Task: estimate the r2SCAN meta-GGA result for Y2MgIr2 in P4/mbm.
Answer: magnetization M 0.00 μ_B/atom

Task: estimate the r2SCAN meta-GGA result for the (210) face of PdScP in Pnma, orthorhombic.
Answer: IP 3.93 eV

Q: What does RPBE give for the (10$\bar{1}$0) face of SnRh$_3$ in P6$_3$/mmc, hexagonal?
A: The RPBE-calculated hydrogen adsorption energy ΔE_H* is -0.49 eV, the DFT-RPBE OH adsorption energy is 0.63 eV and the RPBE adsorption energy of H relative to that of OH is -1.12 eV.

Q: What does r2SCAN meta-GGA give for Sn$_2$InNa in P2$_1$2$_1$2$_1$, orthorhombic?
A: The E$_{form}$ of the lowest-energy stoichiometric antisite pair is 0.16 eV.

Task: estimate the r2SCAN meta-GGA result for CuPt$_2$Er in P4/mmm, tetragonal.
Answer: net transport spin polarization along the majority-spin direction 0.00 %, smallest principal plasma frequency 3.66 eV, largest principal plasma frequency 4.10 eV, ρλ 28.9 10⁻¹⁶ Ω m², resistivity–mean free path product along the most favorable axis 24.3 10⁻¹⁶ Ω m² and resistivity scaling figure of merit ρ$_0$ × λ (worst axis) 31.9 10⁻¹⁶ Ω m²

Task: estimate the r2SCAN meta-GGA result for MoRu6Ga5 in Cmmm.
Answer: mass per unit volume 10.63 g/cc, E$_{hull}$ (compound itself excluded from the hull) -9 meV per atom, cohesive energy of the solid 5.14 eV atom⁻¹ and N(E$_F$) 0.49 per eV per atom

Q: What does r2SCAN meta-GGA give for Y3MgIn in Cmcm?
A: The surface energy of the most stable facet and termination is 0.94 J m-2.

Task: estimate the r2SCAN meta-GGA result for CuHg2BS4 in Pmn21.
Answer: G-modulus 29 GPa and elastic modulus 76 GPa

Q: What does r2SCAN meta-GGA give for GaBe$_2$Ru$_2$ in P4/mbm, tetragonal?
A: The mass per unit volume is 8.74 g/cc, the E$_{hull}$ (compound itself excluded from the hull) is -32 meV per atom, the cohesive energy of the solid is 5.05 eV atom⁻¹ and the N(E$_F$) is 0.19 per eV per atom.

Q: What does r2SCAN meta-GGA give for the (0001) face of ZnGeTeO$_6$ in P312, trigonal (remark: on (0001), O next to Zn, H to O)?
A: The E$_a$(H$_2$O(g) dissociative adsorption, this run's XC functional) is 0.44 eV, the dissociation barrier of adsorbed H$_2$O with the functional used in this calculation is 1.51 eV, the transition state energy E$_{TS}$ of H$_2$O cleavage (this trial's XC functional) is 0.44 eV and the final-state energy E$_{FS}$ for H$_2$O dissociation onto adjacent sites, with this calculation's XC functional is -0.25 eV.

Q: What does TASK give for orthorhombic perovskite scandium aluminate?
A: The theoretical energy difference ΔE$_g$ between the smallest direct and fundamental band gaps in TASK is 0.17 eV.

Q: What does r²SCAN+rVV10 give for Bi2SiO5 in Cmc21?
A: The mean atomic volume is 13.7 Å3/atom.

Task: estimate the r²SCAN+U result for La3CuO6 in P2/m.
Answer: G-modulus 53 GPa and elastic modulus 141 GPa

Q: What does r2SCAN meta-GGA give for K$_{16}$Na$_{16}$SnO$_{48}$Te$_{15}$ in P3, trigonal?
A: The mass per unit volume is 3.71 g/cc, the E$_{hull}$ (compound itself excluded from the hull) is 67 meV per atom and the cohesive energy of the solid is 3.71 eV atom⁻¹.

Q: What does HSE06 hybrid DFT give for grattarolaite (Fe$_3$O$_7$P)?
A: The theoretical E$_g$ (direct) is 3.85 eV, the mass per unit volume is 4.05 g/cc and the E$_{hull}$ (compound itself excluded from the hull) is 4 meV per atom.
In experiments on it, the density is 4.06 g/cm³ (single crystal, 298 K, X-ray diffraction).

Task: estimate the r2SCAN meta-GGA result for the (001) surface of Ta2Nb3C4 in C2/m.
Answer: γ$_{surf}$ 2.48 J m-2

Task: estimate the r2SCAN meta-GGA result for Al$_2$Cu$_4$Ca in I4/mmm, tetragonal.
Answer: mass per unit volume 5.55 g/cc, E$_{hull}$ (compound itself excluded from the hull) 30 meV per atom, cohesive energy of the solid 3.80 eV atom⁻¹ and N(E$_F$) 0.30 per eV per atom

Task: estimate the r²SCAN, against HSE06's band edges result for the $\mathrm{S_{i}}$ defect in ordered Hf$_{0.5}$Ti$_{0.5}$O$_2$ in P2$_1$2$_1$2, orthorhombic.
Answer: donor ionization energy ΔE$_D$ from the conduction band edge 1.52 eV, defect acceptor level above the valence band edge 3.20 eV and deepest defect transition level, from the nearer of the VBM and CBM 2.11 eV

Task: estimate the r2SCAN meta-GGA result for tantalum hemicarbide in Pbcn, orthorhombic.
Answer: mass per unit volume 15.03 g/cc, E$_{hull}$ (compound itself excluded from the hull) 51 meV per atom, cohesive energy of the solid 8.44 eV atom⁻¹ and N(E$_F$) 0.28 per eV per atom
Experiment gives Ta2C (hexagonal close-packed) a density of 15.22 g/cm³ (x-ray). Experiment gives Ta2C (hexagonal) a cohesive energy of 8.58 eV per atom (atomization energy from thermochemical data at 298 K).

Q: What does r2SCAN meta-GGA give for Re2Si in I4/mmm (remark: with spin-orbit coupling)?
A: The E$_{hull}$ (compound itself excluded from the hull) is 45 meV per atom.

Task: estimate the r2SCAN meta-GGA result for an isolated Cu impurity in Co$_5$Fe$_2$ in C2/m, monoclinic.
Answer: enthalpy of solution of Cu 0.42 eV, enthalpy of dissolution per Cu atom at saturation 0.42 eV, misfit volume of Cu -0.4 Å³ and ΔH$_{sol}$(saturation) − ΔH$_{sol}$(elemental reference) 0.00 eV

Q: What does r2SCAN meta-GGA give for Zr2Al3C4 in P63/mmc?
A: The mass per unit volume is 4.79 g/cc, the E$_{hull}$ (compound itself excluded from the hull) is -8 meV per atom, the cohesive energy of the solid is 6.45 eV atom⁻¹ and the N(E$_F$) is 0.10 per eV per atom.
Experimentally, Zr2Al3C4 (P63mc) has a density of 4.73 g/cm³ (ceramic).

Task: estimate the HSE06 hybrid DFT result for CdAg$_2$GeS$_4$ in Pc, monoclinic.
Answer: theoretical band gap 2.05 eV
In experiments on CdAg2GeS4 (orthorhombic, Pna2_1, Pna21), the band gap is 2.32 eV.

Task: estimate the r2SCAN meta-GGA result for the (010) face of Ga$_3$Ir$_2$La$_3$ in Cmcm, orthorhombic.
Answer: molecular CH$_4$ adsorption energy (DFT, r2SCAN) -0.15 eV

Q: What does r²SCAN+rVV10 give for PdSeS in P212121?
A: The enthalpy of formation is -0.32 eV atom⁻¹.

Task: estimate the a fit to the RPA's screening (on r²SCAN's bands) result for Ba2CdTe3 in Pnma.
Answer: range-separation parameter of the model dielectric function 1.16 Å⁻¹

Task: estimate the r2SCAN meta-GGA result for Ga$_2$ZnGeN$_4$ in Pmn2$_1$, orthorhombic.
Answer: magnetization M 0.00 μ_B/atom

Task: estimate the RPA on RPBE's orbitals, for r²SCAN's lowest face result for AlZn$_2$Ta in P4/mmm, tetragonal.
Answer: surface energy in the random phase approximation 2.00 J m-2

Task: estimate the r2SCAN meta-GGA result for CrRhGe in P-62m.
Answer: magnetization M 0.42 μ_B/atom

Task: estimate the r2SCAN meta-GGA result for PtZr$_6$Sb$_2$ in P$\bar{6}$2m, hexagonal.
Answer: bulk elastic modulus 125 GPa

Q: What does r2SCAN meta-GGA give for the neutral $\mathrm{Vac_{O}}$ defect in BiY$_2$O$_2$ in I4/mmm, tetragonal?
A: The total magnetic moment change ΔM upon vacancy formation is 0.00 μB.

Task: estimate the r2SCAN meta-GGA result for the (110) face of VMgO$_3$ in Cmcm, orthorhombic.
Answer: γ$_{surf}$ 1.00 J m-2